DFT results

- MgCdRh8Zn4Ge2 (I4/mmm): HSE12s calculated E_gap 0.0 eV